First-principles data

perovskite (SrHfO₃)_8 cell with 1 O missing and Sr occupying 1 of the Hf positions, lowest-energy configuration found, zero stress, space group P1, pseudocubic axes with a ≤ b ≤ c by LDA (remark: not checked against measurements; includes local shifts around the defects) => avg. Hf polar shift ∥ a 0.057 Å, average Hf polar off-centering along b 0.017 Å, average c-axis polar displacement of hafnium atoms 0.034 Å, point-charge polarization with formal ionic charges 12.2 μC cm⁻²
an extra K atom in organosilicate glass (SiCOH) with one methyl group to three Si, charge +1, Fermi level at mid-gap, mean over cells' lowest sites by r²SCAN+rVV10 on r²SCAN geometries (remark: not checked against measurements; the glass is a bond-switching model) => heat of solution relative to bulk K -2.13 eV, solution energy relative to a free K atom -3.05 eV